Computed values

CaIr2GaSi (P4/nmm), (100) surface, 4.1 Å film by r²SCAN+SOC => work function φ 3.87 eV
Ba<sub>3</sub>AuAg<sub>3</sub>, (100)-oriented slab, film thickness ~11 Å, plane indexed on the ordered lattice, Cu replacing the outermost Ag atoms by PBEsol => work function φ 2.37 eV